Simulation summary

r²SCAN+rVV10 gives InNiO<sub>3</sub> (Pnma) a net magnetic moment of 0.20 μB/atom.